According to r2SCAN+rVV10, orthorhombic Ti2O3(SO4) (Cccm) has a ΔH_f of -2.5 eV/atom. According to r2SCAN meta-GGA, hexagonal Li4Ga3AlGe4 (P63mc) has a ΔH_f of -0.3 eV/atom. According to r2SCAN+rVV10, monoclinic MgSb2S4 (C2/m) has a ΔH_f of -0.7 eV/atom. According to r2SCAN+rVV10, rhombohedral LiAc2AgAs2Te (R3m) has a ΔH_f of -1.3 eV/atom. At the r2SCAN meta-GGA level, monoclinic CuRuO3 (P21/c) shows a ΔH_f of -0.9 eV/atom. At the r2SCAN+rVV10 level, In2SnO2 (P-3) shows a ΔH_f of -1.2 eV/atom. At the r2SCAN meta-GGA level, Fe3Pd (Pm-3n) shows a ΔH_f of 0.0 eV/atom. At the r2SCAN meta-GGA level, monoclinic YScMnNiIr (Cm) shows a ΔH_f of -0.6 eV/atom. At the r2SCAN meta-GGA level, triclinic In4C (P-1) shows a ΔH_f of 0.0 eV/atom. At the r2SCAN meta-GGA level, LaGaO2 (P21) shows a ΔH_f of -2.7 eV/atom. According to r2SCAN meta-GGA, tetragonal TiFe4Ga8 (I4/mmm) has a ΔH_f of -0.1 eV/atom. At the r2SCAN+rVV10 level, monoclinic Ga2SnO3 (Pm) shows a ΔH_f of -1.7 eV/atom.